Calculated properties

1. amorphous InGaZnO4 of low density (4.75 g/cm³), O atom (bonded to 3 Ga at 1.88 to 2.04 Å), defect-free, quenched sample 7: LAK on r2SCAN geometries (remark: such values missed their lab check; a learned potential made the glass) ¹⁷O C_Q 5.30 MHz